Crystal  Symmetry  Theory  Remark  Alloy formation enthalpy from the F$\bar{4}$3m parent compounds RbKHgTe and RbKHgSe [meV/atom]
orthorhombic Rb$_{3}$K$_{3}$Hg$_{3}$Te$_{2}$Se  Imm2  PBEsol+D3  doubtful: it includes the strain energy of another functional's geometry  -2.884